First-principles data

PBE run on ordered NiSi0.5Ge0.5(010) slab in Pmc21, slab thickness = 5.8 Å finished: electronic density of states near the Fermi level (within about 0.2 eV) = 0.646 states/eV per atom
LDA run on B1 MnO (remark: not the ground state) finished: total magnetic moment per atom = 2.40 Bohr magnetons per atom
LDA run on WMoO6 in Pm (remark: doubtful) finished: electron effective mass = 0.66 m0
r²SCAN+D3(BJ) run on hexagonal Ag2O, Pb_{Ag}, 1 out of 18 finished: electronic density of states near the Fermi level (within about 0.4 eV) = 0.443 states/eV per atom
r2SCAN run on TiTaRu2(110) slab in P4/mmm, slab thickness = 8.7 Å (remark: doubtful: it includes the strain energy of another functional's geometry) finished: surface formation energy = 2.35 J/m^2
LDA run on LiZnSb(11-20) slab in P63mc, slab thickness = 6.5 Å finished: surface formation energy = 0.61 J/m^2
SevenNet-l3i5 (machine-learned potential) run on SiO2 in I41/amd finished: enthalpy of formation = -2.52 eV/atom [experiment: SiO2 (amorphous, glass): formation enthalpy -903.49 kJ/mol]
PBE run on ordered AlP0.75As0.25 in Cm finished: enthalpy of formation = -0.59 eV/atom
PBE run on Mn2CoO3 in Immm finished: calculated electronic band gap = 0.00 eV
SevenNet-0 (machine-learned potential) run on Sr4As2O in I4/mmm finished: enthalpy of formation = -1.63 eV/atom
PET-MAD-S 1.6 (machine-learned potential) run on ordered Sc0.5In0.5N in P4/mmm finished: bulk modulus = 195 GPa
HSE06@PBE run on Al4GeO8 in C2/m finished: calculated electronic band gap = 5.91 eV
PBE run on Na3LiSb2Nb2O12 in R3 finished: calculated electronic band gap = 2.51 eV
HSE06@PBE run on MoSTe, sheet finished: calculated electronic band gap = 1.59 eV
PBE0@PBE run on ordered Sn0.5Ge0.5Se in Pmc21, nanosheet, 2-layer slab (remark: doubtful) finished: E_vac − E_CBM = 3.45 eV
PBE+U run on Li2MnFeAs2O8 in Pmc21 (remark: not the ground state; doubtful: it includes the strain energy of another functional's geometry) finished: alloy formation enthalpy from the Pnma parent compounds LiMnAsO4 and LiFeAsO4 = 0.995 meV atom⁻¹
vdW-DF2 run on Sn2Ge3Si7 in P3m1, Sb_{Sn} (next to 4 Si), 1 out of 6 (remark: doubtful: it includes the strain energy of another functional's geometry) finished: substitution energy E_sub = 0.59 eV
PBE+D3(BJ) run on CdO in F-43m, (110) surface, 10.9 Å film (remark: doubtful: it includes the strain energy of another functional's geometry) finished: surface formation energy = 0.92 J/m^2 [experiment: CdO (Fm-3m): mean surface energy 0.5 J/m² (rough surface enthalpy from heat of dissolution of powder, heat of solution calorimetry)]
PBEsol run on Hg2ZnSTe2(010) slab in Imm2, slab thickness = 6.6 Å finished: calculated Eg (direct) = 0.541 eV
PBEsol run on CuInSSe in P3m1 finished: electronic density of states near the Fermi level (within about 0.4 eV) = 0.192 states/eV per atom
PBE run on TiMoC in P3m1, (11-20) surface, 7.5 Å film finished: surface formation energy = 2.98 J/m^2
PBEsol run on Ru3Co2NiAl6(10-10) slab in P-3m1, slab thickness = 10.7 Å finished: surface formation energy = 2.86 J/m^2
HSE06+D3(BJ) run on In9Al2GaAs12 in Cm (remark: doubtful: it includes the strain energy of another functional's geometry) finished: alloy formation enthalpy from the R3m parent compounds In3AlAs4 and In3GaAs4 = 0.499 meV atom⁻¹
PBEsol+D3 run on MgGeN2 in P3m1 finished: wavenumber of the lowest-lying optical phonon at the Brillouin zone centre (negative if imaginary) = 144.8 cm-1
PBE+D3(BJ) run on W2Mo2S3Se5 in P3m1, S_{Mo}^{0} (next to 6 Se), supercell of 36 atoms finished: mean radial displacement of the defect's first coordination shell (positive outward) = 0.138 Å, maximum atomic displacement in the host lattice = 0.242 Å
revTPSS run on wurtzite MgSe(11-20) slab in P63mc, slab thickness = 4.2 Å finished: calculated electronic band gap = 3.48 eV [experiment: bulk MgSe (zinc blende, F-43m): band gap 4.05 eV (300 K)]
PBEsol run on ordered Cd0.5Zn0.5Te(11-20) slab in P3m1, slab thickness = 6.6 Å finished: IP = 5.47 eV
PBEsol run on hexagonal La2O3(0001) slab in P-3m1, slab thickness = 6.0 Å finished: E_vac − E_CBM = 1.70 eV [experiment: La2O3 (P-3m1): electron affinity 1.9 eV]
r2SCAN run on ordered AlP0.5As0.5 in R3m, Ge_{Al} (next to 1 As and 3 P), 1 out of 14 finished: substitution energy E_sub = 2.32 eV
PBEsol run on Co2Si in Pnma, (100) surface, 9.6 Å film finished: total magnetic moment per atom = 0.37 Bohr magnetons per atom
LDA run on Al6Ga2P7Sb in Cm (remark: doubtful: it includes the strain energy of another functional's geometry) finished: alloy formation enthalpy from the Cm parent compounds Ga8P7Sb and Al8P7Sb = 1.319 meV atom⁻¹
r²SCAN+D4 run on AgCu3O2(110) slab in Cmce, slab thickness = 8.7 Å (remark: doubtful: it includes the strain energy of another functional's geometry) finished: surface formation energy = 1.22 J/m^2